Calculated properties

[r2SCAN+rVV10] Ga7Te10 (space group R32): rms displacement along one axis at 0 K (Ga) = 0.046 Å, rms displacement along one axis at 0 K (Te) = 0.042 Å
[r2SCAN] CaSn (space group Cmcm): rms displacement along one axis at 0 K (Ca) = 0.056 Å, rms displacement along one axis at 0 K (Sn) = 0.041 Å
[r2SCAN] Cu3TaTeSe2S (space group Cm): rms displacement along one axis at 0 K (Cu) = 0.050 Å, rms displacement along one axis at 0 K (Ta) = 0.030 Å, rms displacement along one axis at 0 K (Te) = 0.038 Å, rms displacement along one axis at 0 K (Se) = 0.042 Å, rms displacement along one axis at 0 K (S) = 0.050 Å
[r2SCAN+U] Sr4MnTiO8 (space group Cmmm): rms displacement along one axis at 0 K (Sr) = 0.038 Å, rms displacement along one axis at 0 K (Mn) = 0.034 Å, rms displacement along one axis at 0 K (Ti) = 0.037 Å, rms displacement along one axis at 0 K (O) = 0.057 Å